Computed values

When Sn4SbTeSe2 (P2/m) is calculated with r2SCAN+rVV10, the volume-normalised absorption cross-section of a small spherical particle in water over 400–700 nm is 8.7 μm²/μm³ and the volume-normalised absorption cross-section of a small spherical particle in water over 700–1350 nm is 1.7 μm²/μm³.

When ZrTi3C2Sb2 (P3m1) is calculated with DFT (r2SCAN), the volume-normalised absorption cross-section of a small spherical particle in water over 400–700 nm is 16 μm²/μm³ and the volume-normalised absorption cross-section of a small spherical particle in water over 700–1350 nm is 5.5 μm²/μm³.

When Mn3Si4 (I4/mmm) is calculated with DFT (r2SCAN), the volume-normalised absorption cross-section of a small spherical particle in water over 400–700 nm is 9.0 μm²/μm³ and the volume-normalised absorption cross-section of a small spherical particle in water over 700–1350 nm is 3.6 μm²/μm³.

We ran DFT (r2SCAN) on SrPdGe (P213) and found that its volume-normalised absorption cross-section of a small spherical particle in water over 400–700 nm is 20 μm²/μm³ and its volume-normalised absorption cross-section of a small spherical particle in water over 700–1350 nm is 6.8 μm²/μm³.

We ran DFT (r2SCAN) on Ca3La2Ir2 (C2/m) and found that its volume-normalised absorption cross-section of a small spherical particle in water over 400–700 nm is 20 μm²/μm³ and its volume-normalised absorption cross-section of a small spherical particle in water over 700–1350 nm is 7.1 μm²/μm³.

When AgGa5Bi (P4/mmm) is calculated with DFT (r2SCAN), the volume-normalised absorption cross-section of a small spherical particle in water over 400–700 nm is 6.4 μm²/μm³ and the volume-normalised absorption cross-section of a small spherical particle in water over 700–1350 nm is 1.5 μm²/μm³.

We ran DFT (r2SCAN) on HfTiAsP (P-6m2) and found that its volume-normalised absorption cross-section of a small spherical particle in water over 400–700 nm is 14 μm²/μm³ and its volume-normalised absorption cross-section of a small spherical particle in water over 700–1350 nm is 5.8 μm²/μm³.

When Sr3MgPd8 (R3m) is calculated with DFT (r2SCAN), the volume-normalised absorption cross-section of a small spherical particle in water over 400–700 nm is 22 μm²/μm³ and the volume-normalised absorption cross-section of a small spherical particle in water over 700–1350 nm is 5.1 μm²/μm³.